Computed values

Compound  Symmetry  Case  Theory  Calculated electronic band gap [eV]  lab value
Zr3SeS5  R3  (0001) plane strained biaxially by +1%  DD-RSH-CAM  1.96  -
ordered AlAs0.5Sb0.5  P-4m2  (001) plane strained biaxially by -2.4%  vdW-DF-cx  0.69  -
ordered Ge0.5Sn0.5O2  Cc  -  DD-r2SCANH  6.60  -
ScInAl2N4  P-4m2  +1.6% biaxial strain in the (001) plane  HSEsol  3.03  -
AgGaTe2  I-42d  -  DD-r2SCANH  1.26  band gap 1.32 eV (chalcopyrite, 298 K, direct)
Mg2Pb3S3Se2  R-3m  -  BLYP  0.99  -
Na2AuCoO4  Cm  (100) plane strained biaxially by +0.75%  HSE12s  4.01  -
ordered Ga1.5Al1.5N2As  P3m1  -  HSE  0.00  -